Calculated properties

- YCCl [C2/m]: r2SCAN+rVV10 crystal density 3.82 g/cm3, energy relative to competing phases 17 meV per atom, energy of cohesion 6.00 eV per atom, DOS at E_F 0.24 per eV per atom
- Mo5SiP2 [I4/mcm]: r2SCAN meta-GGA crystal density 8.50 g/cm3, energy relative to competing phases 135 meV per atom, energy of cohesion 5.33 eV per atom, DOS at E_F 0.93 per eV per atom
- Sr2ScSbO6 [Fm-3m]: r2SCAN+rVV10 net magnetic moment μ 0.00 Bohr magnetons per atom
- BaCeN2 [P6_3/mmc]: r2SCAN meta-GGA shear modulus μ 43.6 GPa, tensile modulus 116 GPa
- ordered InSe0.5S0.5 [C2/c]: DD-r2SCANH with spin-orbit coupling DD-r²SCANH direct–fundamental gap difference E_g,dir − E_g 0.96 eV
- TaOsPt4Si [P4/mmm]: r2SCAN meta-GGA net magnetic moment μ 0.00 Bohr magnetons per atom
- K3PtGe4 [Pmmn]: r2SCAN+rVV10 formation energy per atom -0.30 eV per atom
- ordered NaIn0.5Ga0.5S2 [I-4]: r2SCAN+rVV10 V/N 24.0 A^3/atom
- ordered Hf2In2.5Al0.5 [P4/m]: r2SCAN meta-GGA net magnetic moment μ 0.00 Bohr magnetons per atom
- ThNiC2 [Amm2]: r2SCAN meta-GGA V/N 13.4 A^3/atom
- KTl4S2I [I4/mcm]: r2SCAN+rVV10 formation energy per atom -0.70 eV per atom
- PbUO2F4 [C2/m]: r2SCAN meta-GGA theoretical bandgap energy 2.43 eV
- NaCo2P2 [I4/mmm]: a learned potential, harmonic, on a structure that the potential relaxed and DFT didn't frequency of the softest zone-centre optic mode with a machine-learning interatomic potential (negative when imaginary) 149 1/cm, ω_max(Γ) (MLIP, no LO-TO splitting) 387 1/cm, lowest phonon frequency at cell-doubling wavevectors from a machine-learning potential (negative if imaginary) 42 1/cm, largest imaginary phonon frequency from a machine-learning potential (given as negative, 0 if none) 0 1/cm, MLIP maximum phonon frequency 400 1/cm, average phonon frequency from a machine-learning interatomic potential 246 1/cm
- LaOS [C2/m]: r2SCAN with independent particles and G0W0's gap, at long wavelengths static birefringence Δn (IPA) 0.201, index of refraction n(λ → ∞) at the independent-particle level 2.18
- Pb2OClF [Cmme]: r2SCAN meta-GGA largest principal effective mass of holes 3.039 m_e, energy separation between the highest and second-highest valence bands at the VBM k-point 0.22 eV, mean effective mass m* of the heavier charge carrier 2.15 m_e, heavier-to-lighter carrier mean effective mass ratio 5.52
- VNi4P16 [C2/c]: r2SCAN meta-GGA average C_abs/V of a small sphere in water (λ = 700–1350 nm) 4.4 μm² per μm³, average C_abs/V of a small sphere in water (λ = 400–700 nm) 8.8 μm² per μm³